First-principles data

We ran DFT-HSE06 on the N-Ti pair (N_{i}–Ti_{Hf}) in monoclinic HfO2 in P21/c (net spin moment: 1 μB for charge +2, 0 μB for charge +1) (remark: a lower electronic state was found; the host also self-traps holes; such energies were too low in their lab check) and found that its vertical emission energy for radiative capture of a hole by the defect in charge state +1 is 0.11 eV and its optical ionization energy (vertical) for hole detrapping from charge +2 is 4.20 eV.
When an O atom (bonded to 2 In and 1 Ga; 3.81 Å from the defect) at interstitial H (charge -1; as a hydroxyl; nearest metals Ga at 2.3 Å, Ga at 2.5 Å, In at 2.5 Å, Ga at 2.9 Å and In at 3.0 Å) in amorphous In-Ga oxide (In:Ga = 1:2) is calculated with DFT-r2SCAN (remark: such values missed their lab check; a learned potential made the glass; metals trap two of the electrons, and in HSE06 such forms are almost never as stable as charge +1; includes a lasting rearrangement of the glass), the ¹⁷O quadrupolar coupling constant C_Q is 3.77 MHz and the quadrupole asymmetry parameter η is 0.72.
We ran HSE06 on r2SCAN+rVV10 geometries on beryllium-doped ZnO, hexagonal BN-like polymorph with planarity enforced, 25% cation-site doping (on a wurtzite-phase (0001) template at +3% epitaxial strain, single quasirandom Zn36Be12O48 supercell) (remark: this method missed its lab check) and found that its theoretical E_g (counting any defect levels) is 3.46 eV.
When vacancy-assisted Sc migration in Al3Ni2 in P-3m1 (substitutional on the Al site, paired with an Al vacancy, chemical potentials limited by the elemental phases or spontaneous vacancy formation, competing compounds neglected) is calculated with PBEsol on r2SCAN geometries (remark: the same calculation in r2SCAN missed its lab check; an upper bound; diffusion in real samples may be far faster), the E_a for diffusion, equilibrium c_v, Ni-rich is 2.61 eV and the E_a for diffusion, equilibrium c_v, Al-rich is 3.64 eV.
We ran ωB97X-D3(BJ) on the transition state of the gas-phase protolysis Co(EtCp)2 + HCl → Co(EtCp)Cl + EtCpH (quartet path; EtCpH: 1-ethylcyclopentadiene) and found that its imag. freq. (abs. value) is 94 cm⁻¹, its Hirshfeld charge of the first reactant fragment is -0.01 e and its α minus β electron population on the first reactant's atoms is 2.97.
When the elementary step N2O* → NO* + N* on the Ru(0001) surface precovered by 1.9 chd nm⁻² (1.59 nm² cell, chd: 1,3-cyclohexadiene) is calculated with harmonic transition-state theory on rev-vdW-DF2 (remark: this method missed its lab check on clean surfaces' barriers), the log10(k_f/s⁻¹) at 200 °C is 10.8, the log10(k_f/s⁻¹) at 300 °C is 11.1, the log10(k_f/s⁻¹) at 400 °C is 11.4, the log10(k_rev/s⁻¹) at 300 °C, per site at unit coverages is -5.5 and the log10 of the reactive sticking coefficient at 300 °C, neglecting site blocking by the layer is 0.0.
We ran rev-vdW-DF2 on the Rh(CH2CHCH2)/Rh(100) adsorption system (remark: this method missed its lab check) and found that its formation energy referenced to solid Rh and gas-phase CH4 and H2 is 2.42 eV.
We ran PBEsol on rescaled r2SCAN geometries on a freestanding (110) thin film (t = 2.94 nm) of MoSi2 in I4/mmm (13 layers of atoms, upper face decorated with ordered oxygen adatoms (5.6 nm⁻²), J ∥ [1-1-1], T = 300 K) (remark: not checked against measurements) and found that its conductance per unit width in the ballistic limit is 8.38 G₀/nm, its G_ballistic/A is 0.221 ×10¹⁵ S/m², its per-area ballistic conductance ratio (G/A)/(G/A)_bulk is 1.42, its CRTA conductivity divided by the bulk value at identical τ is 0.975 and its ballistic conductance ratio G/G_clean (same crystallographic direction) is 0.927.
When interstitial Rh in beta-Si3N4 in P63/m (charge +2, spin 1/2, about Ci symmetry, nucleus: Si with 4 N at 1.70 to 1.78 Å, 2.84 Å from the atom with the most spin, mean of 2 alike) is calculated with DD-PBE0 on HSE06 geometries (remark: the isotropic part lacks core polarization), the ²⁹Si a_iso is 2.95 MHz and the ²⁹Si dipolar hyperfine coupling T (A∥ = a_iso + 2T) is -0.56 MHz.
We ran DD-r2SCAN on As on Si's site next to interstitial H in 4H-SiC in P63mc (on the quasi-cubic site of Si, net spin 1 μB at charge +1 and 0 μB at charge 0, in a metastable form at charge +1) (remark: one charge is never the lowest (negative U); such values missed their lab check) and found that its vertical PL energy, conduction band electron captured by the defect at q = +1 is 2.06 eV, its vertical photoionization energy for electron emission from charge state 0 is 3.28 eV, its vertical emission energy for radiative capture of a hole by the defect in charge state 0 is 0.22 eV and its optical ionization energy (vertical) for hole detrapping from charge +1 is 1.44 eV.
We ran DFT-HSE06 on an O vacancy near the Al2O3/In-terminated InP(001) interface (3.5 Å into the amorphous Al2O3 from interface 1, the upper cation-terminated (001) face of InP against Al2O3, at a site bonded to 3 Al) (remark: one site in one model; a metastable level; this method missed its lab check) and found that its defect level above the InP VBM for a change of charge from +1 to 0 with atoms frozen in the initial-state geometry is 1.93 eV, its reorganisation energy released in charge state 0 after vertical charge transition from +1 is 1.14 eV and its configuration coordinate displacement ΔQ for the +1/0 transition is 3.8 amu^½ Å.
We ran transition-state theory on HSE06-D3(BJ) on r2SCAN+rVV10 geometries on one Se atom on free-standing graphene with a divacancy whose 4 rim atoms each carry one H (remark: not checked against measurements; the atom probably desorbs more easily than it passes; rough, by a factor of ten or more; no tunnelling) and found that its lg(k_cross/s⁻¹) for the barrier through the sheet (from the landing site, 25 °C) is -25.2 and its lg(k_cross/s⁻¹) for the barrier through the sheet (from the landing site, 400 °C) is -4.4.
We ran DFT-r2SCAN on an N vacancy with added H near the interface of Al2O3 on GaN(0001) (1.5 Å into the GaN from interface 1, the Ga face, (0001), of GaN against Al2O3) (remark: one site in one model; one charge is only metastable; includes a wider rearrangement of the stack; its depth differs with its charge; the same calculation in HSE06 missed its lab check) and found that its trap energy E_T − E_V for the 0/-1 transition, with respect to the GaN valence band is 2.86 eV, its trap energy E_T − E_V for the 0/-2 transition, with respect to the GaN valence band is 2.85 eV and its trap energy E_T − E_V for the -1/-2 transition, with respect to the GaN valence band is 2.83 eV.
We ran DFT-r2SCAN on the Ge-Al pair (GeY–AlY) in cubic Y2O3 in Ia-3 (charge +1, on the Y site with 6 O at 2.28 Å and the Y site with 6 O at 2.25 to 2.33 Å, atom: O with 1 Ge at 1.78 Å and 2 Y at 2.37 to 2.38 Å, 1.8 Å from the defect) and found that its ground-state q_Bader(O) is -1.36 e and its shift in the QTAIM atomic charge of O from its value in the defect-free crystal is 0.11 e.
When the gas-phase reaction Mo(MeCp)(CO)(NO) + Si(CH3)(OSiH3)3 → Mo(Si(OSiH3)3)(MeCp)(CH3)(CO)(NO) (second reactant: a molecular model of a methyl; surface modeled: a low-k organosilicate) is calculated with ωB97X-D3(BJ), the Hirshfeld charge q_Mo in reactant 1 is 0.43 e, the Si–C bond length (reacting bond, second reactant) is 1.84 Å, the Si-C Mayer BO (reacting bond, reactant 2) is 1.22 and the Hirshfeld partial charge on Si at the reaction site of the second reactant is 0.57 e.
When Si(CH3)2(CH2Cl)(OSiH3) + H2O → Si(OH)(CH3)2(CH2Cl) + SiH3(OH) (in water) (un-ionized molecules at 1 M in pure water, without explicit solvation) is calculated with PBE0-D3(BJ)/SMD//B3LYP-D4 (remark: checked against only a few measurements), the ΔG of reaction (25 °C) is 8.1 kJ mol⁻¹.